DFT results

[optB88-vdW//rev-vdW-DF2] the reaction C2H2* → CHC* + H* on Mo(110) precovered with 10.7 O per nm², 1.12 nm² cell (remark: the same calculation in rev-vdW-DF2 missed its lab check on clean surfaces' barriers; the layer has a lower arrangement that the search missed; the layer rearranges into a higher form than its reference, and a lower one may exist; any barrier to entering the layer is left out): saddle-point energy with respect to the gaseous reactant = -1.66 eV
[RPBE//rev-vdW-DF2] reaction Ru(EtCp)(dmpd)* → Ru(cyclo[C(CHCH3)CHCHCHCH])(dmpd)* + H* on Ru(0001) precovered with 0.6 (EtCp) per nm², 1.59 nm² cell, dmpd: 2,4-dimethylpentadienyl (remark: any barrier to entering the layer is left out): saddle-point energy with respect to the gaseous reactant = 1.54 eV